First-principles data

Q: What does LAK give for Cd3 S2 Te2 Zn1 (space group #156)?
A: The calculated minimum direct band gap is 0.728 eV.

Task: estimate the PET-MAD-S 1.6 (machine-learned potential) result for Al1 Mo5 Nb1 Pt1 (space group #25).
Answer: volume 15.6 Å³/atom

Q: What does rVV10 give for silicon(II) sulfide (space group #36) (+3% isotropic strain within the (010) plane)?
A: The DOS within ~0.2 eV of EF is 0.041 states/eV per atom, the energy difference ΔE with respect to the unstrained lattice is 14.04 meV per atom and the avg. in-plane stress (+ = tension) is 3.200 GPa.

Q: What does rVV10 give for Ge2 S1 Te3 (space group #8)?
A: The volume is 32.9 Å³/atom.

Task: estimate the SOGGA11 result for In3As2 (space group P-3m1).
Answer: volume 25.9 Å³/atom

Task: estimate the DFT-PBEsol result for I1 La1 N2 Th1 (space group #11) (pressure: 3 GPa) (remark: without LO-TO splitting).
Answer: ω_max(Γ) 607 1/cm

Task: estimate the vdW-DF2 result for B1 In2 N1 P2 (space group #8).
Answer: calculated Eg 0.00 eV

Q: What does DFT-r2SCAN give for Hf2CAl (space group R3m)?
A: The intrinsic resistivity at 300 K is 17.9 μΩ-cm.